PbSnO2Se (I4mm), at a pressure of 6 GPa; DFT-r2SCAN; density of states within about 0.2 eV of the Fermi level: 0.292 states/eV per atom